Task: estimate the PBEsol ΔSCF on r2SCAN+rVV10 geometries result for a C atom (in CH4Cl2HfN; bonded to 3 H and N) of the adsorbed product of the step O-HfCl3* + MeNH2 → O-HfCl2(NHMe)* + HCl (earlier: HfCl4 binds at O-H and loses Cl as HCl) on α-cristobalite SiO<sub>2</sub>(101) surface with 4.9 single silanol groups per nm² (coverage 0.61 per nm²) (remark: not checked against measurements; the product may have lower forms).
Answer: core-level C 1s binding-energy shift (relative to C bonded to 3 H and N in gaseous MeNH2) -0.57 eV